Formula  Space group  System  Theory  Result
Ba3FeTa2O9  P-3m1, No. 164  neutral antisite iron on the tantalum sublattice (Fe_Ta), calculated in a cell of 30 atoms  HSE  cell spin magnetic moment 15 μB; max. atomic spin moment ms 4.182 μB
CaMg2PAs  P3m1  neutral Ca vacancy, 45-atom cell, from the pure elements  r²SCAN  formation energy E_f 5.6 eV